Task: estimate the DFT-r2SCAN result for polar o-Hf₀.₅Zr₀.₅O₂ co-doped with cation-site Sc (6.25%) and anion-site Cl (3.12%) (cell relaxed to zero stress, single Hf₁₅Zr₁₅Sc₂O₆₂Cl₂ SQS, all units switched together via the tetragonal structure) (remark: not checked against measurements; the tetragonal structure is distorted).
Answer: switching barrier 79.8 meV per formula unit, energy of the reversed state relative to the start, with the dopants left in place 21.1 meV per formula unit and spontaneous polarization (half the charge switched along c) 49.7 μC/cm²

Task: estimate the ωB97M-V/SMD//B3LYP-D4 result for the aqueous cleavage of the Si-O bond of SiF3-OSi(OH)3 (a cluster model of SiO2) by H3PO4 with H3O⁺ (3 further explicit waters, etchant at 1 mol/L, its parts already together, associative path) (remark: this method missed its lab check; the change with temperature is unreliable).
Answer: Gibbs energy barrier at 80 °C (largest rise from the reactants or any minimum reached first) 71.8 kJ/mol, log10 of the Eyring rate per bond in s⁻¹ (80 °C, 1 mol/L of preassociated etchant) 2.2, Gibbs energy barrier at 160 °C (largest rise from the reactants or any minimum reached first) 91.1 kJ/mol and log10 of the Eyring rate per bond in s⁻¹ (160 °C, 1 mol/L of preassociated etchant) 2.0

Q: What does HSE06-D3(BJ)//r2SCAN+rVV10 with a CCSD(T) cluster correction give for the reaction O-Si(OMe)3* + H2O → O-Si(OH)(OMe)2* + MeOH (co-reactant's ligand exchange; following O-H* + Si(OMe)4 → O-Si(OMe)3* + MeOH; the grafted Si is bonded to one O of the surface) on (101) face of α-cristobalite (SiO₂) bearing 4.9 single silanols (≡Si–OH) per square nanometre (slab area 1.63 nm² per cell) (remark: not checked against measurements)?
A: The adsorption energy before reaction (negative if bound) is -0.75 eV, the reaction energy (from the separated reactants to the separated products) is 0.22 eV, the reaction energy (from the separated reactants to the adsorbed products, before desorption) is -0.39 eV and the desorption energy of the gaseous product is 0.61 eV.

Task: estimate the ωB97X-D3(BJ) result for the post-reaction complex for the gas-phase ligand metathesis Co(CH₂CHCH₂)(CO)₃ + SiH(CH₃)₃ → CoH(CO)₃ + Si(CH₂CHCH₂)(CH₃)₃ (multiplicity: singlet).
Answer: entropy at 298 K and 1 bar relative to the separated reactants -178.8 J/(mol K) and total Hirshfeld charge on the first reactant's atoms -0.07 e